Simulation summary

When a Bi substitutional on Sn (Bi_Sn) in triclinic SnTiO3 (P-1) (sublattice concentration 1/6) is calculated with PET-OMat-S (machine-learned potential), the substitutional energy is 1.21 eV.